{"formula": "Hf5 Sb1", "sg": "C2/m", "xc": "r2SCAN", "reflectance (450 nm) [%]": 50, "reflectance (550 nm) [%]": 50, "reflectance (633 nm) [%]": 54, "reflectance (650 nm) [%]": 54}